Computed values

GaAl₃P₂AsSb in #25 by PBEsol+D3(BJ)-ATM+SOC → energy of formation -0.29 eV per atom
YScCO in P63mc by MACE-MPA-0+D3(BJ) (machine-learned potential) → energy of formation -1.89 eV per atom
AlAuTi in #216 by DFT-PBEsol → energy of formation -0.46 eV per atom
BiAgLi₂S₄ in #121 by optB88-vdW → energy of formation -0.67 eV per atom